DFT results

| Formula | Space group | System | Theory | Remark | Result |
|---|---|---|---|---|---|
| Zn5Se4S | R3m | F on S's site | r2SCAN with HSE06 band edges | - | charge-state transition level (+/-) referenced to the VBM 1.93 eV; charge-state transition level (+/-) under the CBM 0.52 eV |
| Ba6SnNb4O18 | R-3m | Sn vacancy | r2SCAN with HSE06 band edges | - | charge-state transition level (2+/+) referenced to the VBM 0.74 eV; charge-state transition level (2+/+) under the CBM 4.02 eV; charge-state transition level (+/4-) referenced to the VBM 1.25 eV; charge-state transition level (+/4-) under the CBM 3.52 eV |
| Sr6YAl(BO3)6 | R-3 | Mg on Y's site | r2SCAN with HSE06 band edges | further charges may be stable | charge-state transition level (0/-) referenced to the VBM 1.63 eV; charge-state transition level (0/-) under the CBM 5.19 eV |
| CsCuS4 | No. 19 | phosphorus substitutional on sulfur, on the 4a site, fractional coordinates 0.15, 0.36, 0.85 | r2SCAN+rVV10 with HSE06 band edges | - | charge-state transition level (+/0) referenced to the VBM 0.71 eV; charge-state transition level (+/0) under the CBM 2.13 eV; charge-state transition level (0/-) referenced to the VBM 1.53 eV; charge-state transition level (0/-) under the CBM 1.32 eV |
| HfSiO4 | I41/amd | F on O's site next to Si on Hf's site | HSE06 | - | charge-state transition level (2+/+) referenced to the VBM 0.39 eV; charge-state transition level (2+/+) under the CBM 6.85 eV; charge-state transition level (+/0) referenced to the VBM 4.62 eV; charge-state transition level (+/0) under the CBM 2.62 eV; charge-state transition level (0/-) referenced to the VBM 5.08 eV; charge-state transition level (0/-) under the CBM 2.16 eV |
| 4H-silicon carbide | No. 186 | aluminum–carbon complex (Al_Si–C_Si) | HSE06 | - | charge-state transition level (0/-) referenced to the VBM 0.39 eV; charge-state transition level (0/-) under the CBM 2.75 eV |
| Ba3P6O6N8 | No. 147 | silicon substitutional on nitrogen, on the 6g position, fractional coordinates 0.02, 0.33, 0.4 | r2SCAN with HSE06 band edges | - | charge-state transition level (2+/+) referenced to the VBM 1.23 eV; charge-state transition level (2+/+) under the CBM 4.79 eV; charge-state transition level (+/0) referenced to the VBM 2.14 eV; charge-state transition level (+/0) under the CBM 3.88 eV; charge-state transition level (0/-) referenced to the VBM 3.12 eV; charge-state transition level (0/-) under the CBM 2.90 eV |
| Tm4O4(BO3)Cl | No. 14 | magnesium substitutional on thulium, at (0.32, 0.61, 0.78) on a 4e lattice site | HSE06 | further charges may be stable; 4f levels left out | charge-state transition level (2+/+) referenced to the VBM 0.51 eV; charge-state transition level (2+/+) under the CBM 6.03 eV; charge-state transition level (+/-) referenced to the VBM 1.16 eV; charge-state transition level (+/-) under the CBM 5.37 eV |
| cubic Y2O3 | Ia-3 | Li on Y's site, site 8a at 0 0 0 | DD-RSH-CAM | - | charge-state transition level (3+/2+) referenced to the VBM 1.59 eV; charge-state transition level (3+/2+) under the CBM 5.47 eV; charge-state transition level (2+/+) referenced to the VBM 2.13 eV; charge-state transition level (2+/+) under the CBM 4.93 eV; charge-state transition level (-/2-) referenced to the VBM 2.66 eV; charge-state transition level (-/2-) under the CBM 4.40 eV |
| Ge(SeO3)2 | No. 205 | sulfur substitutional on oxygen | HSE06 | further charges may be stable | charge-state transition level (4+/2+) referenced to the VBM 1.24 eV; charge-state transition level (4+/2+) under the CBM 3.86 eV; charge-state transition level (2+/0) referenced to the VBM 1.32 eV; charge-state transition level (2+/0) under the CBM 3.77 eV; charge-state transition level (0/-) referenced to the VBM 4.81 eV; charge-state transition level (0/-) under the CBM 0.28 eV |
| leiteite zinc metaarsenite | - | nitrogen substitutional on oxygen, at (0.39, 0.63, 0.08) on a 4e lattice site | HSE06 | - | charge-state transition level (+/0) referenced to the VBM 0.11 eV; charge-state transition level (+/0) under the CBM 4.74 eV; charge-state transition level (0/-) referenced to the VBM 1.73 eV; charge-state transition level (0/-) under the CBM 3.11 eV |
| HgCd3Te4 | No. 115 | vacancy on the mercury sublattice | r2SCAN+rVV10 with HSE06 band edges | - | charge-state transition level (0/-) referenced to the VBM 0.32 eV; charge-state transition level (0/-) under the CBM 0.79 eV; charge-state transition level (-/2-) referenced to the VBM 0.44 eV; charge-state transition level (-/2-) under the CBM 0.67 eV |